[r²SCAN] trigonal Cs3ClBr2 [P-3m1, No. 164], neutral vacancy on the Cs sublattice (V_{Cs}) (next to 3 Br and 3 Cl), 24-atom cell: cell spin magnetic moment = 0.997 μB, max. atomic spin moment m_s = 0.177 μB
[HSE] trigonal ScAl2N3 [P3m1, No. 156], neutral vacancy on the N sublattice (V_{N}) (site 4 of 6), 48-atom cell (remark: doubtful): cell spin magnetic moment = 0.500 μB, max. atomic spin moment m_s = 0.066 μB
[MS0] tetragonal Mg3Sc4Rh [P4/mmm, No. 123], neutral vacancy on the Sc sublattice (V_{Sc}) (13-fold site), 32-atom cell (remark: doubtful: a missing or small moment may come from starting with too little spin, or none): cell spin magnetic moment = 0.003 μB, max. atomic spin moment m_s = 0.013 μB
[GGA-PBEsol] orthorhombic Mg2WO5 [Cmcm, No. 63], N atom occupying an O lattice site (N_{O}) (3-fold site), 1 in 30: cell spin magnetic moment = 1 μB, max. atomic spin moment m_s = 0.528 μB
[r²SCAN] Ca5As4P4 [C2/m], neutral Ca vacancy (site 2 of 3), 26-atom cell: cell spin magnetic moment = 2 μB, max. atomic spin moment m_s = 0.206 μB
[PBEsol+SOC] monoclinic CuCrGeS4 [C2/m, No. 12], neutral Ge-on-S antisite (Ge_{S}) (next to 1 Cr, 1 Cu and 2 Ge), 28-atom cell (remark: doubtful: the moment doesn't fit the electron count, so bands are partly filled on this k-mesh): cell spin magnetic moment = 1.235 μB, max. atomic spin moment m_s = 2.784 μB, maximum absolute local orbital moment = 0.021 μB
[N12-SX] MnSnS4, neutral vacancy on the Mn sublattice (V_{Mn}) in a sheet, 36-atom cell: cell spin magnetic moment = 11 μB, max. atomic spin moment m_s = 2.958 μB
[r²SCAN] Mg3Zn4O7 [Imm2], neutral Zn vacancy (site 1 of 2), 28-atom cell: cell spin magnetic moment = 2 μB, max. atomic spin moment m_s = 0.413 μB
[GGA-PBEsol] kesterite Cu2ZnGeS4, Ni atom occupying a Cu lattice site (Ni_{Cu}) (site 2 of 2), 12.5% Ni: cell spin magnetic moment = 1 μB, max. atomic spin moment m_s = 0.605 μB
[GGA-PBEsol] rhombohedral Li7TaO6 [R3, No. 146], Ge atom occupying a Ta lattice site (Ge_{Ta}), 1 in 4: cell spin magnetic moment = 1 μB, max. atomic spin moment m_s = 0.148 μB
[r²SCAN] Ga5Al3P8 [Pm], neutral Al vacancy (site 1 of 3), 32-atom cell (remark: doubtful: the moment doesn't fit the electron count, so bands are partly filled on this k-mesh): cell spin magnetic moment = 1.111 μB, max. atomic spin moment m_s = 0.384 μB
[r²SCAN] Mg3V2O8 [Cmce], Bi substituting for Mg (site 2 of 2), 1 in 6: cell spin magnetic moment = 1 μB, max. atomic spin moment m_s = 0.413 μB
[r²SCAN] monoclinic RhPtCu2 [Cm, No. 8], Fe atom occupying a Pt lattice site (Fe_{Pt}), 1 in 9 (remark: doubtful): cell spin magnetic moment = 7.524 μB
[HISS] tetragonal PtNiCu2 [I4/mmm, No. 139], neutral vacancy on the Cu sublattice (V_{Cu}), 32-atom cell (remark: doubtful): cell spin magnetic moment = 7.723 μB
[r²SCAN] trigonal Ba3ZrFe2O9 [P-3m1, No. 164], K atom occupying a Ba lattice site (K_{Ba}) (site 2 of 2), 1 in 9: cell spin magnetic moment = 23 μB
[r²SCAN] monoclinic SrClBr [Pm, No. 6], neutral vacancy on the Cl sublattice (V_{Cl}) (4-fold site), 24-atom cell: cell spin magnetic moment = 1 μB, max. atomic spin moment m_s = 0.030 μB
[rVV10] TlSnCl3 [R-3], neutral Tl vacancy, 30-atom cell: cell spin magnetic moment = 0.999 μB, max. atomic spin moment m_s = 0.214 μB
[HSE] rhombohedral Sr3CoZnO6 [R-3c, No. 167], In atom occupying a Zn lattice site (In_{Zn}), 1 in 4: cell spin magnetic moment = 3 μB, max. atomic spin moment m_s = 1.063 μB
[r²SCAN] Y2I3 [C2/m], neutral Y vacancy (9-fold site), 30-atom cell: cell spin magnetic moment = 3 μB, max. atomic spin moment m_s = 0.550 μB
[DFT-LDA] trigonal Hf3Zr2SSe9 [P3m1, No. 156], neutral vacancy on the Zr sublattice (V_{Zr}) (site 2 of 2), 45-atom cell (remark: doubtful): cell spin magnetic moment = 0.022 μB, max. atomic spin moment m_s = 0.002 μB
[mBEEF] InAlS3 [C2/m], neutral Al interstitial, 30-atom cell: cell spin magnetic moment = 0.999 μB, max. atomic spin moment m_s = 0.153 μB
[HISS] Cs2IrF6 [Fm-3m], neutral F interstitial, 36-atom cell: cell spin magnetic moment = 5 μB, max. atomic spin moment m_s = 0.913 μB
[GGA-PBEsol] monoclinic MgZn3Si2O8 [C2, No. 5], neutral vacancy on the Zn sublattice (V_{Zn}) (site 1 of 2), 28-atom cell: cell spin magnetic moment = 2 μB, max. atomic spin moment m_s = 0.207 μB
[PBEsol+SOC] monoclinic BaSiP2O8 [C2/m, No. 12], Mo atom occupying a Si lattice site (Mo_{Si}), 1 in 4: cell spin magnetic moment = 1.99 μB, max. atomic spin moment m_s = 1.618 μB, maximum absolute local orbital moment = 0.046 μB
[r²SCAN] orthorhombic UWB4 [Cmmm, No. 65], neutral vacancy on the U sublattice (V_{U}), 24-atom cell (remark: doubtful): cell spin magnetic moment = 4.469 μB
[PBEsol+SOC] MgBeZn2O4 [I-42m], Au substituting for Mg, 1 in 4 (remark: doubtful): cell spin magnetic moment = 0.102 μB, max. atomic spin moment m_s = 0.038 μB
[BLYP] CuGeO3, Li atom occupying a Cu lattice site (Li_{Cu}) in a sheet, 1 in 6: cell spin magnetic moment = 4 μB, max. atomic spin moment m_s = 0.565 μB
[r2SCAN+rVV10] CrPd14Ga [P4/mmm], neutral Cr-on-Pd antisite (site 2 of 5), 32-atom cell (remark: doubtful): cell spin magnetic moment = 9.082 μB
[r2SCAN+rVV10] trigonal ZrSn3S6Se2 [P3m1, No. 156], P atom occupying a S lattice site (P_{S}) (site 4 of 6), 1 in 18: cell spin magnetic moment = 1 μB, max. atomic spin moment m_s = 0.450 μB
[TASK] trigonal TiSn2S2Se4 [P-3m1, No. 164], Cl atom occupying a Se lattice site (Cl_{Se}) (next to 3 Ti), 1 in 16 (remark: doubtful): cell spin magnetic moment = 1 μB
[HSE06+D3(BJ)] monoclinic WMo3S3Se5 [Pm, No. 6], Sb atom occupying a Se lattice site (Sb_{Se}) (site 4 of 5), 1 in 10 (remark: doubtful): cell spin magnetic moment = 0.250 μB, max. atomic spin moment m_s = 0.082 μB
[r2SCAN+D3(BJ)-ATM] monoclinic Ca4O3F2 [C2/m, No. 12], Cl atom occupying an O lattice site (Cl_{O}) (6-fold site), 1 in 9: cell spin magnetic moment = 1 μB, max. atomic spin moment m_s = 0.045 μB